{"compound": "monoclinic Nb5CrW4", "space_group": "Cm", "method": "HSE06", "remark": "doubtful: it includes the strain energy of another functional's geometry", "ΔH_mix relative to Cr3W2 (C2/m) and Nb3W2 (C2/m) [meV per atom]": 1.399}
{"compound": "NbCr2W2", "space_group": "Cm", "method": "HSE06", "remark": "doubtful: it includes the strain energy of another functional's geometry", "ΔH_mix relative to Cr3W2 (C2/m) and Nb3W2 (C2/m) [meV per atom]": 0.986}